First-principles data

Task: estimate the HSE12 result for Ca2 Ga3 La1 Pd1 Pt2 (Amm2, No. 38) (at 9 GPa).
Answer: calculated band gap 0.00 eV

Task: estimate the HSE06 result for Cd1 Cl6 Cs1 In1 (P312, No. 149).
Answer: m_e* 0.62 m0

Task: estimate the PBEsol result for Fe1 Pd1 Sb2 Ti2 (I-42d, No. 122) (at 5 GPa).
Answer: V/N 17.3 A^3/atom

Task: estimate the r2SCAN result for Mo4 Sn1 V1 (Cmmm, No. 65) (at 3 GPa).
Answer: V/N 15.8 A^3/atom